Computed values

Q: What does HISS give for the (10-10) surface of LaScCu4 [P6/mmm] (14.6 Å film)?
A: The work function is 3.82 eV.